According to PET-OMAD-S (machine-learned potential), Nb$_3$AsP$_2$ (Cm) (ordered Cm structure with 25% unlike-atom pairs) has a volume per atom of 16.1 Å³/atom.